Computed values

Calculations on Ca3 Ir8 La1 (space group P3m1, no. 156) with r²SCAN yield a mean Bader basin volume (Ca) of 12.0 Å³, a mean Bader basin volume (La) of 18.7 Å³ and a mean Bader basin volume (Ir) of 20.3 Å³.
Calculations on Ca8Sb5Br (space group I-4) with r2SCAN+rVV10 yield a mean Bader basin volume (Ca) of 15.5 Å³, a mean Bader basin volume (Sb) of 50.9 Å³ and a mean Bader basin volume (Br) of 39.4 Å³.
With r²SCAN, we obtain for Ir1 Zn1 Zr2 (space group P2_1/m, no. 11) a mean Bader basin volume (Zr) of 14.7 Å³, a mean Bader basin volume (Ir) of 26.9 Å³ and a mean Bader basin volume (Zn) of 18.6 Å³.
Calculations on O6 Rb2 Ta1 U1 (space group Fm-3m, no. 225) with r2SCAN+U yield a mean Bader basin volume (Rb) of 20.4 Å³, a mean Bader basin volume (U) of 15.2 Å³, a mean Bader basin volume (Ta) of 9.2 Å³ and a mean Bader basin volume (O) of 13.6 Å³.
With r²SCAN, we obtain for Ag1 Au1 Pt2 (space group C2/m, no. 12) a mean Bader basin volume (Pt) of 17.1 Å³, a mean Bader basin volume (Ag) of 14.4 Å³ and a mean Bader basin volume (Au) of 16.9 Å³.
With r²SCAN, we obtain for Cl1 Eu1 H2 O2 (space group P2_1/m, no. 11) a mean Bader basin volume (Eu) of 15.1 Å³, a mean Bader basin volume (O) of 13.1 Å³, a mean Bader basin volume (H) of 2.4 Å³ and a mean Bader basin volume (Cl) of 27.1 Å³.
With r²SCAN, we obtain for Ca2Ir2GaAl (space group Ibam) a mean Bader basin volume (Ca) of 14.5 Å³, a mean Bader basin volume (Ir) of 36.1 Å³, a mean Bader basin volume (Ga) of 14.0 Å³ and a mean Bader basin volume (Al) of 6.5 Å³.
Calculations on Ir1 Mn3 Zr4 (space group P2/m, no. 10) with r²SCAN yield a mean Bader basin volume (Zr) of 16.2 Å³, a mean Bader basin volume (Mn) of 18.9 Å³ and a mean Bader basin volume (Ir) of 25.7 Å³.
Calculations on Cr3 Cu2 Mn1 S8 (space group Pmna, no. 53) with r²SCAN yield a mean Bader basin volume (Cu) of 13.4 Å³, a mean Bader basin volume (Mn) of 9.3 Å³, a mean Bader basin volume (Cr) of 9.5 Å³ and a mean Bader basin volume (S) of 21.7 Å³.
With r²SCAN, we obtain for Ba1 Rh2 Si1 (space group Pmmn, no. 59) a mean Bader basin volume (Ba) of 26.8 Å³, a mean Bader basin volume (Rh) of 21.2 Å³ and a mean Bader basin volume (Si) of 14.8 Å³.
Calculations on Mn2 V3 (space group P4/mmm, no. 123) with r²SCAN yield a mean Bader basin volume (V) of 11.9 Å³ and a mean Bader basin volume (Mn) of 14.7 Å³.
Calculations on C3 Gd2 O9 (space group I2_13, no. 199) with r²SCAN yield a mean Bader basin volume (Gd) of 14.5 Å³, a mean Bader basin volume (C) of 3.3 Å³ and a mean Bader basin volume (O) of 15.3 Å³.
Calculations on Li12 Mg3 Si4 (space group I-43d, no. 220) with r²SCAN yield a mean Bader basin volume (Li) of 3.9 Å³, a mean Bader basin volume (Mg) of 9.0 Å³ and a mean Bader basin volume (Si) of 57.6 Å³.
Calculations on Cu2 Pb1 S4 Si1 (space group P3_221, no. 154) with r²SCAN yield a mean Bader basin volume (Pb) of 24.1 Å³, a mean Bader basin volume (Cu) of 14.1 Å³, a mean Bader basin volume (Si) of 5.9 Å³ and a mean Bader basin volume (S) of 25.5 Å³.
With r²SCAN, we obtain for Ca2 Cu4 Mg3 (space group C2/m, no. 12) a mean Bader basin volume (Ca) of 15.3 Å³, a mean Bader basin volume (Mg) of 9.1 Å³ and a mean Bader basin volume (Cu) of 30.0 Å³.
With r²SCAN, we obtain for K2 Pt3 S6 U1 (space group Fmmm, no. 69) a mean Bader basin volume (K) of 22.3 Å³, a mean Bader basin volume (Pt) of 21.5 Å³, a mean Bader basin volume (U) of 18.7 Å³ and a mean Bader basin volume (S) of 27.4 Å³.
Calculations on Al6 La5 Y1 (space group Immm, no. 71) with r²SCAN yield a mean Bader basin volume (La) of 25.3 Å³, a mean Bader basin volume (Y) of 18.1 Å³ and a mean Bader basin volume (Al) of 29.7 Å³.
Calculations on Fe1 La4 O1 S6 (space group Cm, no. 8) with r²SCAN yield a mean Bader basin volume (La) of 20.3 Å³, a mean Bader basin volume (Fe) of 13.1 Å³, a mean Bader basin volume (O) of 13.5 Å³ and a mean Bader basin volume (S) of 27.6 Å³.
Calculations on TlLa2AgS4 (space group Cmcm) with r2SCAN+rVV10 yield a mean Bader basin volume (Tl) of 30.8 Å³, a mean Bader basin volume (Ag) of 19.9 Å³, a mean Bader basin volume (La) of 21.1 Å³ and a mean Bader basin volume (S) of 30.0 Å³.
Calculations on Al3 Ru4 Si1 (space group R-3m, no. 166) with r²SCAN yield a mean Bader basin volume (Ru) of 19.8 Å³, a mean Bader basin volume (Al) of 4.7 Å³ and a mean Bader basin volume (Si) of 10.5 Å³.
With r²SCAN, we obtain for ErPt3 (space group Pm-3m) a mean Bader basin volume (Er) of 12.4 Å³ and a mean Bader basin volume (Pt) of 18.3 Å³.
With r²SCAN, we obtain for Ni2W(CN)8 (space group I4/mcm) a mean Bader basin volume (Ni) of 13.2 Å³, a mean Bader basin volume (W) of 10.7 Å³, a mean Bader basin volume (C) of 10.1 Å³ and a mean Bader basin volume (N) of 18.8 Å³.
Calculations on Ca1 Cu1 La1 Se3 (space group Pnma, no. 62) with r2SCAN+rVV10 yield a mean Bader basin volume (Ca) of 14.2 Å³, a mean Bader basin volume (La) of 21.4 Å³, a mean Bader basin volume (Cu) of 14.6 Å³ and a mean Bader basin volume (Se) of 30.6 Å³.
Calculations on Al2 Ba1 Ni3 (space group P6/mmm, no. 191) with r²SCAN yield a mean Bader basin volume (Ba) of 23.2 Å³, a mean Bader basin volume (Ni) of 19.4 Å³ and a mean Bader basin volume (Al) of 9.1 Å³.
With r²SCAN, we obtain for C3 Sn3 V4 Zr2 (space group C2/c, no. 15) a mean Bader basin volume (Zr) of 13.3 Å³, a mean Bader basin volume (V) of 10.3 Å³, a mean Bader basin volume (Sn) of 24.9 Å³ and a mean Bader basin volume (C) of 12.8 Å³.
With r2SCAN+rVV10, we obtain for Ac1 I1 Pd1 (space group R-3m, no. 166) a mean Bader basin volume (Pd) of 25.8 Å³, a mean Bader basin volume (Ac) of 26.5 Å³ and a mean Bader basin volume (I) of 51.9 Å³.
With r2SCAN+U+rVV10, we obtain for Ni(NH3)2Br2 (space group C2/m) a mean Bader basin volume (Ni) of 10.7 Å³, a mean Bader basin volume (N) of 14.4 Å³, a mean Bader basin volume (H) of 3.6 Å³ and a mean Bader basin volume (Br) of 33.7 Å³.
Calculations on Cr1 Mn1 O12 V4 (space group P1, no. 1) with r2SCAN+U yield a mean Bader basin volume (Mn) of 9.7 Å³, a mean Bader basin volume (Cr) of 7.8 Å³, a mean Bader basin volume (V) of 7.6 Å³ and a mean Bader basin volume (O) of 15.8 Å³.
Calculations on Ce2 Ge2 In1 (space group P4/mbm, no. 127) with r²SCAN yield a mean Bader basin volume (Ce) of 22.8 Å³, a mean Bader basin volume (In) of 28.7 Å³ and a mean Bader basin volume (Ge) of 25.6 Å³.
With r²SCAN, we obtain for Ti3AsN2 (space group P63/mmc) a mean Bader basin volume (Ti) of 8.6 Å³, a mean Bader basin volume (As) of 20.5 Å³ and a mean Bader basin volume (N) of 11.8 Å³.
With r²SCAN, we obtain for Cr1 Ga1 Ru2 (space group Fm-3m, no. 225) a mean Bader basin volume (Ru) of 16.2 Å³, a mean Bader basin volume (Cr) of 9.5 Å³ and a mean Bader basin volume (Ga) of 11.0 Å³.
Calculations on La5 Ru1 Sn2 (space group Pbam, no. 55) with r²SCAN yield a mean Bader basin volume (La) of 27.0 Å³, a mean Bader basin volume (Ru) of 34.4 Å³ and a mean Bader basin volume (Sn) of 43.0 Å³.